Computed values

Formula  Symmetry  Case  Functional  Remark  Activation energy of diffusion at a fixed vacancy concentration [eV]
Ti₂N (dititanium nitride)  P4₂/mnm  K diffusing by the vacancy mechanism, on Ti's site, paired with a vacancy of Ti  PBEsol on r2SCAN geometries  the same calculation in r2SCAN missed its lab check  1.54
V₂AlC (vanadium aluminium carbide)  P6₃/mmc  Mo diffusing by the vacancy mechanism, on Al's site, paired with a vacancy of Al  r2SCAN meta-GGA  this method missed its lab check  1.36
RuTi  Pm3̄m  Cr diffusing by the vacancy mechanism, on Ti's site, paired with a vacancy of Ti  optB86b-vdW on r2SCAN geometries  the same calculation in r2SCAN missed its lab check; an upper bound  2.56
NbC (niobium(IV) carbide)  Fm3̄m  Ni diffusing by the vacancy mechanism, on C's site, paired with a vacancy of C  RPBE on r2SCAN geometries  the same calculation in r2SCAN missed its lab check; the ideal crystal is unstable in this method  2.40
Ti3SiC2  P63/mmc  Re migration by the vacancy mechanism, on Si's site, paired with a vacancy of Si  r2SCAN meta-GGA  this method missed its lab check  1.13
NbB₂ (niobium diboride)  P6/mmm  W diffusing by the vacancy mechanism, on Nb's site, paired with a vacancy of Nb  optB86b-vdW on r2SCAN geometries  the same calculation in r2SCAN missed its lab check  5.51
TaN (tantalum mononitride)  P6̄2m  Ge diffusing by the vacancy mechanism, on Ta's site, paired with a vacancy of Ta  PBEsol on r2SCAN geometries  the same calculation in r2SCAN missed its lab check; may not be converged with the cell's size; a structure wasn't relaxed in its final electronic state  4.53
MoN (molybdenum mononitride)  Pnma  Li diffusing by the vacancy mechanism, on Mo's site, paired with a vacancy of Mo, axes b < c < a  r2SCAN meta-GGA  this method missed its lab check; the perfect host can distort, which makes this less sure; a structure wasn't relaxed in its final electronic state  2.37